With PET-MAD-S 1.6 (machine-learned potential), we obtain for the point defect Bi_Te in MoPtSe₃Te (P3m1) (1 in 4) (remark: doubtful: it includes the strain energy of another functional's geometry) a substitution energy of 1.10 eV. With GGA-PBE, we obtain for the point defect Mg_Ag (site 2 of 2) in Ag₃Cu₃N₂ (silver copper nitride) (P-4m2) (1 in 12) a substitution energy of -1.10 eV. With PET-MAD-S 1.6 (machine-learned potential), we obtain for the point defect As_Se in NaCl-type magnesium selenide (1 in 16) a substitution energy of 2.59 eV. Calculations on Bi substituting for Sb in rhombohedral Sb (R-3m) (1 in 32) with SevenNet-l3i5 (machine-learned potential) yield a substitution energy of -0.01 eV. With r2SCAN+D3(BJ), we obtain for the point defect H_O (2-fold site) in ordered SrHf₀.₅Zr₀.₅O₃ (I4/m) (1 in 18) a substitution energy of 6.57 eV. Calculations on the point defect Pb_Bi in rhombohedral bismuth iron oxide (1 in 6) with revPBE (remark: doubtful: it includes the strain energy of another functional's geometry) yield a substitution energy of 0.69 eV. Calculations on the point defect Zr_Hf in tetratantalum hafnium pentacarbide (R-3m) (1 in 4) with r2SCAN+D3(BJ) (remark: doubtful: it includes the strain energy of another functional's geometry) yield a substitution energy of 0.15 eV. With GGA-PBE, we obtain for the point defect Ge_Al in TiCuAl₄ intermetallic (I4/mmm) (1 in 16) (remark: doubtful: it includes the strain energy of another functional's geometry) a substitution energy of -0.61 eV.